First-principles data

With r²SCAN, we obtain for Ru3Ni on amorphous ZrO2 (remark: a learned potential made the glass) a vacuum work function of the separated metal slab of 4.571 eV and a rigid work of separation of 1.960 J/m².
Calculations on a crystalline VAlC2/HfO2 gate stack with r²SCAN (remark: a learned potential made the glass) yield a vacuum work function of the separated metal slab of 4.463 eV and a rigid work of separation of 2.738 J/m².
Calculations on a largely disordered Be3W/Al2O3 gate stack, with 2 interfacial O atoms per nm² with r²SCAN (remark: a learned potential made the glass) yield a vacuum work function of the separated metal slab of 4.519 eV and a rigid work of separation of 3.231 J/m².
Calculations on a largely disordered NiTa/HfO2 gate stack, with 4.5 interfacial O atoms per nm² with r²SCAN (remark: a learned potential made the glass) yield a vacuum work function of the separated metal slab of 4.740 eV.
With r²SCAN, we obtain for a crystalline HfTiN2/ZrO2 gate stack, with 2 interfacial O atoms per nm² (remark: a learned potential made the glass) a vacuum work function of the separated metal slab of 5.092 eV and a rigid work of separation of 4.329 J/m².
With r²SCAN, we obtain for a crystalline W3Nb/ZrO2 gate stack, with 7 interfacial O atoms per nm² (remark: a learned potential made the glass) a vacuum work function of the separated metal slab of 5.264 eV and a rigid work of separation of 2.303 J/m².
Calculations on a largely disordered BaHf/HfO2 gate stack, with 7 interfacial O atoms per nm² with r²SCAN (remark: a learned potential made the glass) yield a vacuum work function of the separated metal slab of 2.777 eV.
With r²SCAN, we obtain for a largely disordered Mg3V/Al2O3 gate stack, with 7 interfacial O atoms per nm² (remark: a learned potential made the glass) a vacuum work function of the separated metal slab of 3.428 eV.
With r²SCAN, we obtain for a V3Pt/Al2O3 gate stack (remark: a learned potential made the glass) a vacuum work function of the separated metal slab of 4.120 eV and a rigid work of separation of 2.494 J/m².
With r²SCAN, we obtain for a crystalline Mo3W/Al2O3 gate stack, with 7 interfacial O atoms per nm² (remark: a learned potential made the glass) a vacuum work function of the separated metal slab of 5.429 eV and a rigid work of separation of 1.905 J/m².
With r²SCAN, we obtain for Pb3Co on amorphous Al2O3 (remark: a learned potential made the glass) a vacuum work function of the separated metal slab of 3.876 eV and a rigid work of separation of 0.266 J/m².
Calculations on a crystalline Zr3Ti/HfSiO4 gate stack, with 4.5 interfacial O atoms per nm² with r²SCAN (remark: a learned potential made the glass) yield a vacuum work function of the separated metal slab of 3.486 eV and a rigid work of separation of 2.637 J/m².
With r²SCAN, we obtain for a La3Si/ZrO2 gate stack (remark: a learned potential made the glass) a vacuum work function of the separated metal slab of 2.717 eV.
With r²SCAN, we obtain for a CaW/Al2O3 gate stack (remark: a learned potential made the glass) a vacuum work function of the separated metal slab of 2.807 eV and a rigid work of separation of 2.626 J/m².
Calculations on a crystalline MoWC2/Al2O3 gate stack with r²SCAN (remark: a learned potential made the glass) yield a vacuum work function of the separated metal slab of 4.219 eV and a rigid work of separation of 1.007 J/m².
With r²SCAN, we obtain for PtRu on amorphous Al2O3 (remark: a learned potential made the glass) a vacuum work function of the separated metal slab of 4.997 eV and a rigid work of separation of 1.436 J/m².